Simulation summary

crystal  space group  system  method  ΔEf [eV]
scandium aluminum nitride (ScAlN2)  P3m1  neutral Sc vacancy (site 4 of 4), relative to the pure elements, supercell of 48 atoms  PBE  9.51